DD-PBE0 on HSE06 geometries predicts that Cl on C's site next to a vacancy of Si in 4H-SiC (P63mc) (4H polytype, charge +2, spin 3/2, on the hexagonal site of Si and the quasi-cubic site of C, about Cs symmetry, nucleus: C with 3 Si at 1.84 to 1.85 Å, with the most spin, mean of 3 alike) (remark: a state with opposed spins is lower; the ground state is unsure) has an isotropic ¹³C hyperfine coupling a of 30.2 MHz, an axial ¹³C hyperfine coupling b (A∥ = a + 2b) of 21.0 MHz and a net spin on the atom (in its Voronoi cell) of 0.736 electrons.